1. [Sr(C₂H₄NO₂)(H₂O)₇]⁺ dissolved in water, dodecahedral, singlet, ligand bound by 1 carboxyl O; ligand, in any protonation state: glycinate: B3LYP-D4/C-PCM with 12 explicit outer waters mean bond length from Sr to the ligand's carboxyl O 2.522 Å, mean bond length from Sr to water 2.681 Å, number of hydrogen bonds donated to the outer waters 13, number of hydrogen bonds accepted from the outer waters 6
2. aqueous [Sr(C3H2O4)(H2O)6], square antiprismatic, singlet, ligand bound by 2 carboxyl O; ligand, in any protonation state: malonate: B3LYP-D4/C-PCM with 12 explicit outer waters mean bond length from Sr to the ligand's carboxyl O 2.596 Å, mean bond length from Sr to water 2.673 Å, number of hydrogen bonds donated to the outer waters 9, number of hydrogen bonds accepted from the outer waters 8